First-principles data

crystal, symmetry, theory, result
AgK2SbCl6, P-1, r2SCAN+rVV10, closest Sb–Cl contact distance 2.65 angstrom; closest Ag–Cl contact distance 2.68 angstrom; closest K–Cl contact distance 3.12 angstrom
Al2Ca3Ge3, Pnma, DFT (r2SCAN), closest Al–Ge contact distance 2.54 angstrom; closest Ca–Ge contact distance 3.00 angstrom
BaSr2Mn2Si4O14, C2, r2SCAN+U, closest Si–O contact distance 1.59 angstrom; closest Mn–O contact distance 1.86 angstrom; closest Sr–O contact distance 2.44 angstrom; closest Ba–O contact distance 2.67 angstrom
PdRuYGe2, I-4m2, DFT (r2SCAN), closest Pd–Ge contact distance 2.46 angstrom; closest Ru–Ge contact distance 2.46 angstrom; closest Y–Ge contact distance 3.17 angstrom